{"formula": "Sr2MoAlO6", "sg": "Fm-3m", "case": "neutral Al vacancy, 40-atom cell", "xc": "HSE06 hybrid DFT", "N(E) within ~0.4 eV of E_F [states/eV per atom]": 0.101, "spin polarization near the Fermi level [%]": 85.71, "total spin moment m_s of the cell [μ_B]": 1, "largest atomic spin magnetic moment [μ_B]": 0.271}
{"formula": "Sc2MnPd9", "sg": "P4/mmm", "case": "Lu substituting for Sc, 1 in 4", "xc": "HSE06 hybrid DFT", "N(E) within ~0.4 eV of E_F [states/eV per atom]": 0.501, "spin polarization near the Fermi level [%]": -10.38, "total spin moment m_s of the cell [μ_B]": 9.441, "largest atomic spin magnetic moment [μ_B]": 4.523}
{"formula": "Hf₂Ag₅Au₃", "sg": "Amm2, #38", "xc": "r²SCAN+SOC", "N(E) within ~0.4 eV of E_F [states/eV per atom]": 0.476}
{"formula": "CrAl7", "sg": "Fm-3m", "case": "neutral Cr-on-Al antisite (next to 12 Al), 32-atom cell", "xc": "rev-vdW-DF2", "N(E) within ~0.4 eV of E_F [states/eV per atom]": 0.498, "spin polarization near the Fermi level [%]": -2.69, "largest atomic spin magnetic moment [μ_B]": 2.671}
{"formula": "Ti6PtNiSi8", "sg": "Pm", "case": "neutral Ni-on-Si antisite (site 7 of 8), 32-atom cell", "xc": "r²SCAN+rVV10", "N(E) within ~0.4 eV of E_F [states/eV per atom]": 0.563}
{"formula": "Mo₂RhCo", "sg": "P4/mmm, #123", "case": "Nb_Mo defect, 1/16 substitution", "xc": "BLYP", "N(E) within ~0.4 eV of E_F [states/eV per atom]": 0.780}
{"formula": "V3Mo2Rh", "sg": "P4/mmm", "xc": "DFT (PBEsol)", "N(E) within ~0.4 eV of E_F [states/eV per atom]": 0.902}
{"formula": "La2Cu5PdNi4", "sg": "Cmmm", "xc": "DFT (PBEsol)", "N(E) within ~0.4 eV of E_F [states/eV per atom]": 0.520, "mixing energy relative to LaPd₃Ni₂ and LaCu₃Ni₂ in the P6/mmm structure [meV atom⁻¹]": -22.68}
{"formula": "Mg5Sc4", "sg": "I4/mmm", "case": "In substituting for Mg (next to 8 Mg and 4 Sc), 5% In", "xc": "HSE06 hybrid DFT", "N(E) within ~0.4 eV of E_F [states/eV per atom]": 0.654}
{"formula": "FeRh5Pt4", "sg": "P4/mmm", "case": "Ni substituting for Pt (site 2 of 2), 12.5% Ni", "xc": "GAM", "remark": "not the ground state", "N(E) within ~0.4 eV of E_F [states/eV per atom]": 1.303, "spin polarization near the Fermi level [%]": -20.86, "total spin moment m_s of the cell [μ_B]": 21.39, "largest atomic spin magnetic moment [μ_B]": 3.232}
{"formula": "tau-MnAl", "sg": "P4/mmm, #123", "xc": "r2SCAN meta-GGA", "N(E) within ~0.4 eV of E_F [states/eV per atom]": 0.522, "spin polarization near the Fermi level [%]": -40.74, "largest atomic spin magnetic moment [μ_B]": 2.850, "observed": "MnAl (τ, P4/mmm): ordered moment = 1.94 μB (for Mn)"}
{"formula": "LaRuNiGa₂", "sg": "P4/nmm, #129", "xc": "r2SCAN meta-GGA", "N(E) within ~0.4 eV of E_F [states/eV per atom]": 0.648}